RPBE gives AlNi (Pm3̄m) (pure shear stress on the (123) plane in the [1̄1̄1] direction) a Cauchy shear stress at 42% shear strain of 7.28 GPa and a Cauchy shear stress at 45.5% shear strain of 7.07 GPa.
DFT (PBEsol) predicts that GaAs (F-43m) (in shear on (001) along [110], other stresses relaxed) has a Cauchy shear stress at 21% shear strain of 9.24 GPa, a Cauchy shear stress at 24.5% shear strain of 9.97 GPa, a Cauchy shear stress at 28% shear strain of 10.3 GPa and a Cauchy shear stress at 31.5% shear strain of 9.99 GPa.